Within r²SCAN, beta-Ti3Au is found to have a net spin moment of 0.00 μ_B/atom.

Within r²SCAN+U, Sr2CrWO6 [P21/c] is found to have a net spin moment of 0.20 μ_B/atom.